Calculations on anhydrite (calcium sulfate) (space group Cmcm) with PBEsol yield a CBM effective mass of 0.52 m₀. With PBE, we obtain for monoclinic zinc metasilicate (ZnSiO3) (space group C2/m) (+2% [010] uniaxial strain) a CBM effective mass of 0.31 m₀. Calculations on Ca2TiZrO6 (space group P4/mmm) (at 2 GPa) with PBEsol yield a CBM effective mass of 0.57 m₀. Calculations on monoclinic GaIn2Cu3O6 (space group C2/m) with PBEsol yield a CBM effective mass of 0.49 m₀. Calculations on tetragonal ZrAl2BaO6 (space group P4/mmm) with PBEsol yield a CBM effective mass of 0.59 m₀. With LDA, we obtain for monoclinic Al5InP6 (space group Cm) (remark: doubtful) a CBM effective mass of 0.32 m₀. Calculations on monoclinic BiSbS3 (space group C2/m) with PBE+D3(BJ) yield a CBM effective mass of 0.21 m₀. With PBEsol, we obtain for monoclinic Pb6SSe3Te2 (space group Pm) ([001] axis strained by +3%, remaining dimensions unchanged) (remark: doubtful: the gap is so narrow that the bands may be inverted) a CBM effective mass of 0.14 m₀. With r2SCAN, we obtain for SnSiO4 (space group Cmmm) (+2.25% shear strain between [001] and [010]) a CBM effective mass of 0.30 m₀. Calculations on monoclinic Sn3GeSi2N8 (space group Pm) with revPBE yield a CBM effective mass of 0.26 m₀. With WC, we obtain for LiNbO3-type magnesium metasilicate (ε_biax = +2.4% in the (0001) plane, all other strains zero) a CBM effective mass of 0.40 m₀. With PBE+D3(BJ), we obtain for orthorhombic AuSe2NbO7 (space group Cmcm) a CBM effective mass of 0.65 m₀.